Calculated properties

DFT-r2SCAN predicts that phosphorus substituting for beryllium (PBe) in bromellite (BeO) (defect charge of +3) has a displacement of P from the lattice site of 0.01 Å.
DFT-r2SCAN gives phosphorus substituting for nitrogen (PN) in BN (space group F$\bar{4}$3m, No. 216) (charge-neutral) a displacement of P from the lattice site of 0.00 Å.
DFT-r2SCAN predicts that P on O's site in wurtzite ZnO (space group P63mc) (neutral, 1 unpaired electron) has a displacement of P from the lattice site of 0.04 Å.
DFT-r2SCAN predicts that phosphorus substituting for arsenic (PAs) in AlAs (charge-neutral) has a displacement of P from the lattice site of 0.00 Å.
DFT-r2SCAN gives phosphorus substituting for indium (PIn) in InAs (defect charge of +2) a displacement of P from the lattice site of 0.00 Å.
DFT-r2SCAN predicts that P on In's site in ZnInGaO4 (space group R3m) (ordered model, charge +2) has a displacement of P from the lattice site of 0.02 Å.